DFT results

KCuHfSe$_3$ in Cmcm was studied in r2SCAN, where its density equals 5.96 g/cm³, its energy above competing phases equals -25 meV/atom and its cohesive energy equals 4.41 eV/atom.